DFT results

According to r2SCAN, F on O's site in a stack of monoclinic HfO2(010) between TiN(001) electrodes (4.4 Å from the electrode's outer plane at interface 1, in the monoclinic HfO2, at a site bonded to 3 Hf, 9.4×10¹³ per cm²) (remark: one site in one model; includes another atom's leaving its site; includes a wider rearrangement of the stack; another form of the defect shifts it differently; only its sign was checked against measurements) has an electron barrier shift (positive for an increase in effective work function) of 0.12 eV.
According to rev-vdW-DF2//r2SCAN+rVV10, tricarbonyl(trimethylenemethane)ruthenium adsorbed on a full inhibitor layer of butylphosphonic acid (bound by BuPO3H2 → PC4H10O3* + ½ H2; 5.4 per nm²), less one molecule per cell, on bare W(110) slab (1.48 nm² periodic slab model) (remark: not checked against measurements; the reference layer relaxed to a lower form) has an energy change on adsorption of the intact molecule (negative if bound) of -0.35 eV.
At the r2SCAN on HSE06 geometries level, Cu_Ti in anatase (titanium dioxide) (charge +2, spin 5/2, about Cs symmetry, nucleus: O with 1 Cu at 1.96 Å and 2 Ti at 2.10 to 2.32 Å, 1.96 Å from the atom with the most spin) (remark: a lower, rearranged state exists) shows a CQ(¹⁷O) of -12.5 MHz and a Voronoi spin population of the atom of 0.988 electrons.
According to LAK on r2SCAN geometries, a Ga atom (bonded to 4 O; 3.28 Å from the defect) at interstitial H (charge +1; as a hydroxyl; nearest metals In at 2.6 Å, Zn at 2.7 Å, Zn at 2.7 Å, Zn at 2.7 Å and Ga at 3.3 Å) in low-density amorphous InGaZnO4 (5.24 g/cm³) (remark: such values missed their lab check; a learned potential made the glass; the sign means little, as η is near 1) has a C_Q(⁷¹Ga) of 7.8 MHz.
According to DD-PBE0 on HSE06 geometries, Fe_Si in 4H-silicon carbide (4H polytype, charge 0, spin 2, on the hexagonal site of Si, about Cs symmetry, nucleus: Fe with 4 C at 1.98 Å, part of the defect and with the most spin) has a Voronoi spin population of the atom of 3.445 electrons.
According to RPA@PBEsol//r2SCAN+rVV10, H2O adsorbed on hydroxylated wurtzite ZnO(10-10), with 3.0 terminal OH, 3.0 bridging OH and 3.0 H2O per nm² (associative (non-dissociative) adsorption at 0.75 nm⁻²) (remark: not checked against measurements) has an adsorption energy, defined as E(adsorbate/surface) − E(surface) − E(free adsorbate) of -0.44 eV.
According to ωB97M(2) with measured sublimation enthalpies and rev-vdW-DF2's formation energy of the solid, the reaction 2 RuCp2(g) + 6 SiH3Cl(g) → Ru2Si3(s) + 3 SiCl2(g) + 10 C2H2(g) + 9 H2(g) (remark: the same calculation in ωB97M-V missed its lab check) has an enthalpy of reaction at 298 K of 21.21 eV.
At the a mean-field microkinetic model on r2SCAN+rVV10//rev-vdW-DF2 (worse than guessing on published processes) level, thermal ALD of RuSi on Ru/Si-terminated CsCl-type RuSi(110) from Ru(C6H6)(chd), then SiHCl3, then H2 (doses: 10 Pa for 2 s then 100 Pa for 10 s then 100 Pa for 10 s, with 5 s purges, chd: 1,3-cyclohexadiene) (remark: this model missed its lab check; growth from the precursor alone may be false; the model has no sink for the precursor's carbon, so any that stays limits growth; some by-products' volatility is assumed; no growth of RuSi, with solid SiC favoured; that may be false, as this functional puts deposition too far uphill) shows a net number of Ru atoms deposited per unit area per cycle at 200 °C of 0.00 atoms/nm² and a net number of Si atoms deposited per unit area per cycle at 200 °C of 0.00 atoms/nm².
According to HSE06, the Mg_Al–H_i pair in alpha-alumina (charge -1, spin 1/2, about C3 symmetry, nucleus: Al with 6 O at 1.83 to 2.02 Å, 3.65 Å from the atom with the most spin, mean of 3 alike) (remark: this charge is never the stable one) has an aluminum-27 nuclear quadrupole coupling eQV_zz/h of 2.22 MHz, an electric field gradient asymmetry parameter of 0.34 and a Voronoi spin population of the atom of 0.001 electrons.
According to HSE06-D3(BJ)//r2SCAN+rVV10, the reaction O-[C3H9Si]* + MoCl5 → O-MoCl4* + [C3H9Si]Cl at a full inhibitor layer of (dimethylamino)trimethylsilane (bound by SiMe3(NMe2) + H* → SiC3H9* + C2H7N; 3.0 per nm²), less one molecule per cell, on hydroxylated monoclinic ZrO2(-111) facet bearing 4.5 bridging OH groups per square nanometer (1.33 nm² periodic slab model) (remark: not checked against measurements; an unconfirmed saddle; other bonds change too) has a TS energy relative to separated reactants of -1.06 eV and a surface reaction barrier starting from the adsorbed state of 1.28 eV.
At the HSE06 on r2SCAN geometries level, a Ga atom (bonded to 4 O; 3.69 Å from the defect) at an O vacancy (charge 0; the missing O was bonded to 2 In and 1 Ga; nearest metals In at 1.6 Å, Ga at 1.9 Å, In at 2.0 Å, Ga at 3.2 Å and Ga at 3.2 Å) in amorphous In-Ga-Zn oxide (In:Ga:Zn = 1:3:2) (remark: such values missed their lab check; a learned potential made the glass) shows a C_Q(⁷¹Ga) of -17.0 MHz.
At the HISS level, N_O in a-In2O3 (n-type limit (EF at the CBM), ½N2 and ½O2 reservoirs, O site with pre-defect bonds to In of 2.17, 2.18, 2.29 and 2.37 Å) (remark: a learned potential made the glass; not checked against measurements, and a related check on crystals missed; a single hole may be bound too weakly; one site in one model) shows an energy of formation for charge state 0 of 4.67 eV.
At the r2SCAN level, polar orthorhombic (Pca21) Hf0.5Zr0.5O2 ((011) film at +3% biaxial strain, one quasi-random Hf16Zr16O64 cell) (remark: not checked against measurements) shows an εr^S (static, mean) of 28.6, a static relative permittivity εr along the film normal at constant strain of 28.5, a mean high-frequency relative permittivity of 4.83, a static dielectric constant along the long a axis at fixed strain of 21.9, a low-frequency dielectric constant along [010], clamped cell of 31.3 and a static k value along the polar c axis at fixed strain of 32.7.
At the r2SCAN on r2SCAN+rVV10 geometries level, an N atom (bonded to 2 H and N) of intact adsorbed N2H4 on bare (001) surface of C54-TiSi2 (areal coverage of 0.64 per square nanometer) (remark: the thin slab distorts; the surface is metastable, as it has a lower form) shows a ground-state partial charge on N from Bader analysis of -0.77 e, a q_Bader(N) with the core hole (hole charge included) of -0.95 e and an extra electrons in the adsorbate's Bader volumes with the core hole relative to the ground state (overestimate of charge transfer) of 0.54.
According to LDA, polar orthorhombic (Pca21) ZrO2 with La on 6.25% of the cation sites and compensating vacancies on 1.56% of the O sites ((111) film at 0% biaxial strain, one quasi-random Zr30La2O63 cell, single domain, axis 1 the long one and 3 along the polarization as counted from fluorite) (remark: not checked against measurements) has a C44 of 81 GPa, a C55 of 80 GPa and a C66 of 110 GPa.
According to DD-RSH-CAM, Sr_Si in silicon has a shortest Sr–Si bond length, q = -2 of 2.97 angstrom and a Sr displacement from the ideal lattice site, charge state -2 of 1.20 angstrom.
According to r2SCAN with HSE06 band edges, Ru_Li in trigonal lithium niobate (remark: the carriers may be the host's own; a charge may not be stable; a further charge may be stable) has a highest stable charge state of 7 e.
At the r2SCAN+rVV10 level, HfO2 (Pca2₁) (monodomain (111) film at a biaxial strain of -2%, Voigt axes set with 1 on the long axis and 3 on the polarization vector counted from the fluorite structure) (remark: not checked against measurements) shows a C11 of 465 GPa, a C22 of 436 GPa, a C33 of 411 GPa, a C23 of 146 GPa, a C13 of 145 GPa and a C12 of 192 GPa.
According to optB88-vdW//rev-vdW-DF2, the surface reaction SiH2N(C(CH3)(NCH3))(CH3)(ads) → SiHN(C(CH3)(NCH3))(CH3)(ads) + H(ads) on IrSi(011) with Si termination (lattice parameters b < a < c) (remark: not checked against measurements) has a reaction energy with each species adsorbed separately of -0.41 eV.
At the HSE06 level, the C_O–Vac_O pair in monoclinic gallium oxide (lowest-energy structure taken separately for each charge) (remark: its two charges lie on unlike sites or axes; not checked against measurements) shows a transition level ε(+2/0) measured from the VBM of 2.79 eV, a pressure coefficient of ε(+2/0) − EV of 9 meV/GPa and a pressure dependence of the (+2/0) level depth below EC, d(EC − ET)/dP of 37 meV/GPa.
At the HSE06 on r2SCAN geometries level, an In atom (bonded to 6 O; 2.81 Å from the defect) at interstitial H (charge +1; as a hydroxyl; nearest metals Ga at 2.5 Å, Zn at 2.6 Å, In at 2.8 Å, In at 2.8 Å and In at 3.0 Å) in amorphous phase of In-Ga-Zn-O with 2:2:1 cation stoichiometry (remark: such values missed their lab check, which had only other elements; a learned potential made the glass) shows a QCC C_Q for In-115 of -285 MHz.
According to B2GP-PLYP-D3(BJ)//ωB97X-D3(BJ), the reaction WClBr3(g) + e⁻ → WBr3(g) + Cl⁻(g) (remark: not checked against measurements) has a 0 K thermochemical threshold energy of 0.50 eV.
According to LAK + Boltzmann transport with a constant mean free path, cubic zirconium monoarsenide in Fm-3m (after r2SCAN structural relaxation) (remark: the same calculation in r2SCAN missed its lab check; the lattice has imaginary phonons at 295 K in one or more functionals) has an apparent carrier concentration from the magnitude of the mean Hall coefficient at 295 K of 3.14 ×10²² cm⁻³ and a μH/λ at 295 K (mean free path λ in nm) of 1.93 cm2/V·s.
According to HSE06, Zn substitutional at the Ga site of freestanding single-layer GaS (remark: such sites, shapes and spins missed their lab check) has a N_↑ − N_↓ (q = +1) of 0.0 μB, a nearest-neighbor Zn–S distance in charge state +1 of 2.24 angstrom, a Bader charge of the Zn atom in charge state +1 of 0.94 e, a N_↑ − N_↓ (q = 0) of 1 μB, a nearest-neighbor Zn–S distance in charge state 0 of 2.30 angstrom and a Bader charge of the Zn atom in charge state 0 of 0.79 e.